Simulation summary

PET-OMAD-S+D3(BJ) (machine-learned potential) run on HgHfN2 in P3m1 (remark: without LO-TO splitting) finished: top optical phonon = 687 cm⁻¹
HSE06+D3 run on N in Immm, at 6 GPa finished: lattice constant a = 3.165 Å, lattice constant b = 4.150 Å, density = 1.683 g/cm³, mean distance to the nearest neighbour = 1.100 Å, shortest distance from N to its first shell of neighbours = 1.100 Å, longest distance from N to its first shell of neighbours = 1.100 Å [experiment: N2 (solid) at ambient pressure: density 1.026 g/cm³ (solid nitrogen, cryogenic)]